DFT results

When ZnS (F-43m) at ambient pressure is measured, the Young's modulus is 74.5 GPa (Cleartran grade). When ZnS (cubic, F-43m) at ambient pressure is measured, the C11 is 107.9 GPa (single crystal, 298 K) and the C12 is 65.34 GPa (single crystal, 298 K, constant E). When ZnS (sphalerite, F-43m) at ambient pressure is measured, the shear modulus is 32.3 GPa. When ZnS (zincblende, F-43m) at ambient pressure is measured, the hole mass is 0.59 m_e (300 K). We ran DFT-PBEsol on zinc-blende ZnS (P = 2.5 GPa) and found that its hole conductivity effective mass (directional harmonic mean) is 0.358 m_0, its Voigt–Reuss–Hill shear modulus is 34.18 GPa, its Young's modulus (Voigt–Reuss–Hill average) is 91.13 GPa, its elastic constant C11 is 118.0 GPa and its elastic constant C12 is 77.51 GPa. When hexagonal PbZnS2 (P63mc, no. 186) is calculated with DFT-PBEsol, the hole conductivity effective mass (directional harmonic mean) is 0.587 m_0.